First-principles data

CN$_{3}$Ti$_{4}$ in Pm$\bar{3}$m, #221 by phonons alone in r2SCAN, at 300 K -> mean free path of electrons at 300 K in r2SCAN, with any correction for spin-orbit coupling 4.8 nm, phonon-limited resistivity at 300 K 17.27 μΩ cm
B$_{5}$BeTi$_{3}$ in Pmma, #51 by phonons alone in r2SCAN, at 300 K -> mean free path of electrons at 300 K in r2SCAN, with any correction for spin-orbit coupling 17.1 nm, phonon-limited resistivity at 300 K 8.62 μΩ cm